{"formula": "α-Al2O3", "sg": "R-3c", "case": "Nb on Al's site, charge +1, spin 1/2, about C1 symmetry, nucleus: Al with 6 O at 1.84 to 1.99 Å, 3.54 Å from the atom with the most spin", "xc": "r2SCAN on HSE06 geometries", "²⁷Al nuclear quadrupole coupling constant (NQCC) [MHz]": -3.24, "spin density integrated over the atom's Voronoi cell [electrons]": 0.006}
{"formula": "aluminum nitride (AlN)", "case": "Cr_Al center, charge -2, spin 5/2, about C3v symmetry, nucleus: Al with 4 N at 1.82 to 1.91 Å, 3.16 Å from the atom with the most spin, mean of 3 alike", "xc": "PBEsol on HSE06 geometries", "²⁷Al nuclear quadrupole coupling constant (NQCC) [MHz]": -5.43, "spin density integrated over the atom's Voronoi cell [electrons]": 0.015}